DFT results

According to DFT-HSE06, a Sn–Al defect pair (Sn_{Hf}–Al_{Hf}) in m-HfO2 (in its lowest form at each charge) (remark: not checked against measurements) has a relaxation volume (charge -3, Fermi level at the valence band top) of 11.5 Å³, a relaxation volume (charge -3, Fermi level at the conduction band bottom) of 11.3 Å³, a slope of the formation energy with tensile biaxial strain in the (001) plane (charge -3, Fermi level at the valence band top) of -175 meV/% and a slope of the formation energy with tensile strain under uniaxial stress along [100] (charge -3, Fermi level at the valence band top) of -199 meV/%.
At the DFT-r2SCAN level, Ti on B's site in BN [F-43m] (in its lowest form at each charge) (remark: not checked against measurements) shows a relaxation volume (charge +1, Fermi level at the valence band top) of 11.5 Å³, a relaxation volume (charge +1, Fermi level at the conduction band bottom) of 12.0 Å³, a slope of the formation energy with tensile biaxial strain in the (001) plane (charge +1, Fermi level at the valence band top) of -440 meV/% and a slope of the formation energy with tensile strain under uniaxial stress along [110] (charge +1, Fermi level at the valence band top) of -222 meV/%.
According to DFT-HSE06, a Ga–C defect pair (Ga_{As}–C_{As}) in GaAs (in its lowest form at each charge) (remark: the spin is unsure) has a relaxation volume (charge 0) of -17.6 Å³, a slope of the formation energy with tensile biaxial strain in the (001) plane (charge 0, minimum over orientations) of 66 meV/%, a slope of the formation energy with tensile biaxial strain in the (001) plane (charge 0, maximum over orientations) of 122 meV/%, a slope of the formation energy with tensile strain under uniaxial stress along [110] (charge 0, minimum over orientations) of 3 meV/% and a slope of the formation energy with tensile strain under uniaxial stress along [110] (charge 0, maximum over orientations) of 79 meV/%.
At the DFT-HSE06 level, an Y–O defect pair (Y_{Ca}–O_{F}) in fluorite CaF2 (in its lowest form at each charge) (remark: not checked against measurements) shows a relaxation volume (charge +1, Fermi level at the valence band top) of 2.0 Å³ and a relaxation volume (charge +1, Fermi level at the conduction band bottom) of 14.2 Å³.
At the DFT-r2SCAN level, an Y–Y defect pair (Y_{Ge}–Y_{Ge}) in hexagonal GeO2 (in its lowest form at each charge) (remark: depends on the cell's size; not checked against measurements) shows a relaxation volume (charge 0) of 20.8 Å³, a slope of the formation energy with tensile biaxial strain in the (001) plane (charge 0) of -68 meV/%, a slope of the formation energy with tensile strain under uniaxial stress along [100] (charge 0, minimum over orientations) of -78 meV/% and a slope of the formation energy with tensile strain under uniaxial stress along [100] (charge 0, maximum over orientations) of 37 meV/%.
According to DFT-r2SCAN, an interstitial Cr atom in Si2N2O [Cmc21, orthorhombic] (in the lowest form on its migration path) (remark: a rival form or path lies close; not checked against measurements) has a relaxation volume (charge +2, Fermi level at the valence band top) of -8.0 Å³ and a relaxation volume (charge +2, Fermi level at the conduction band bottom) of 13.3 Å³.
According to DFT-HSE06, Al on Si's site next to B on C's site in 4H-SiC [P63mc] (in its lowest form at each charge) (remark: not checked against measurements) has a relaxation volume (charge 0) of 8.2 Å³, a slope of the formation energy with tensile biaxial strain in the (001) plane (charge 0) of -166 meV/%, a slope of the formation energy with tensile strain under uniaxial stress along [100] (charge 0, minimum over orientations) of -140 meV/% and a slope of the formation energy with tensile strain under uniaxial stress along [100] (charge 0, maximum over orientations) of -28 meV/%.
At the DFT-r2SCAN level, a Mg–Fe defect pair (Mg_{Ga}–Fe_{Ga}) in monoclinic Ga2O3 (in its lowest form at each charge) (remark: not checked against measurements) shows a relaxation volume (charge -1, Fermi level at the valence band top) of 5.1 Å³ and a relaxation volume (charge -1, Fermi level at the conduction band bottom) of -2.1 Å³.
At the DFT-HSE06 level, a Zn–Se defect pair (Zn_{Si}–Se_{Si}) in Si (in its lowest form at each charge) shows a relaxation volume (charge 0) of 6.5 Å³, a slope of the formation energy with tensile biaxial strain in the (001) plane (charge 0) of -50 meV/%, a slope of the formation energy with tensile strain under uniaxial stress along [110] (charge 0, minimum over orientations) of -26 meV/% and a slope of the formation energy with tensile strain under uniaxial stress along [110] (charge 0, maximum over orientations) of -20 meV/%.
At the DFT-r2SCAN level, Sc on Al's site next to interstitial N in wurtzite AlN [P63mc] (in its lowest form at each charge) (remark: not checked against measurements) shows a relaxation volume (charge -1, Fermi level at the valence band top) of 16.8 Å³, a relaxation volume (charge -1, Fermi level at the conduction band bottom) of 10.1 Å³, a slope of the formation energy with tensile biaxial strain in the (001) plane (charge -1, Fermi level at the valence band top) of -583 meV/%, a slope of the formation energy with tensile strain under uniaxial stress along [100] (charge -1, Fermi level at the valence band top, minimum over orientations) of -209 meV/% and a slope of the formation energy with tensile strain under uniaxial stress along [100] (charge -1, Fermi level at the valence band top, maximum over orientations) of -207 meV/%.
At the DD-r²SCAN level, S on N's site next to Zn on Ga's site in wurtzite GaN [P63mc] (in its lowest form at each charge) (remark: not checked against measurements) shows a relaxation volume (charge 0) of 13.1 Å³, a slope of the formation energy with tensile biaxial strain in the (001) plane (charge 0) of -248 meV/%, a slope of the formation energy with tensile strain under uniaxial stress along [100] (charge 0, minimum over orientations) of -89 meV/% and a slope of the formation energy with tensile strain under uniaxial stress along [100] (charge 0, maximum over orientations) of -81 meV/%.
At the DFT-r2SCAN level, a Ge–Al defect pair (Ge_{C}–Al_{C}) in cubic diamond (C) (in its lowest form at each charge) (remark: the pair may not be bound) shows a relaxation volume (charge -1, Fermi level at the valence band top) of 21.2 Å³, a relaxation volume (charge -1, Fermi level at the conduction band bottom) of 20.3 Å³, a slope of the formation energy with tensile biaxial strain in the (001) plane (charge -1, Fermi level at the valence band top) of -1063 meV/%, a slope of the formation energy with tensile strain under uniaxial stress along [110] (charge -1, Fermi level at the valence band top, minimum over orientations) of -567 meV/% and a slope of the formation energy with tensile strain under uniaxial stress along [110] (charge -1, Fermi level at the valence band top, maximum over orientations) of -483 meV/%.